Computed values

compound  symmetry  system  theory  result
SnGeS4  P2/m  sheet, 2 layers  PBE+D3(BJ)  mean distance to the nearest neighbour 2.462 Å; height between the outermost atoms 8.700 Å; mean spacing of the layers 5.780 Å
B2 MgLa  -  (110)-oriented surface, 11.2 Å thick film  DFT (PBE)  mean distance to the nearest neighbour 3.380 Å; distance between the film's outermost nuclei 8.395 Å; shortest distance between two atoms 3.344 Å